Simulation summary

amorphous-phase InGaZnO4, In atom (with a share of the trapped electrons; neighbours O at 2.10, 2.13, 2.15 and 2.20 Å; nearest metal Ga at 2.97 Å; 3.29 Å from the defect) at interstitial H (charge -1; as a hydroxyl; nearest metals Zn at 2.4 Å, Ga at 2.4 Å, Zn at 2.7 Å, In at 3.1 Å and In at 3.3 Å) by HSE06 on r2SCAN geometries (remark: such values missed their lab check, which had only other elements; a learned potential made the glass; metals trap two of the electrons, and in HSE06 such forms are almost never as stable as charge +1; includes a lasting rearrangement of the glass) -> indium-115 quadrupolar coupling C_Q 249 MHz, electric-field-gradient (EFG) asymmetry η 0.32